Computed values

β-niobium hemicarbide by r2SCAN meta-GGA -> frequency-pressure slope of the highest phonon mode 3.6 cm-1/GPa, mode Grüneisen parameter γ(ω_max) 1.39, lowest mode Grüneisen parameter γi, excluding modes below 50 cm-1 0.75, B 250 GPa
NiCoF4 (Cmmm) by HSE06 hybrid DFT -> ε_inf 2.43, real part of the refractive index 1.56, birefringence Δn 0.031, below-gap reflectance 0.048, electronic polarizability 5.29 Å³ per formula unit
BeSiSb2 (I-42d), for T = 300 K by r²SCAN+rVV10 -> cubic anharmonic force as a percentage of the harmonic force at classical thermal displacements 16, four-phonon share of heat-carrying phonon scattering in per cent 19, 100 × κC/(κP + κC) 0.00
CaVSi2O7 (C2) by r²SCAN+U and HSE06 -> ε(0) 13.1